First-principles data

- monoclinic HfO2 (space group P21/c), C on O's site next to Mg on Hf's site, charge +2, on the O site with 3 Hf at 2.04 to 2.14 Å: DFT-r2SCAN Bader charge of Hf (one atom 3.0 Å from the defect's centre) 2.58 e, Bader charge of O (one atom 3.1 Å from the defect's centre) -1.31 e, Bader charge of O (one atom 3.2 Å from the defect's centre) -1.30 e, Bader charge of Hf (one atom 3.3 Å from the defect's centre) 2.61 e, Bader charge of O (one atom 3.3 Å from the defect's centre) -1.38 e, Bader charge of Hf (one atom 3.4 Å from the defect's centre) 2.67 e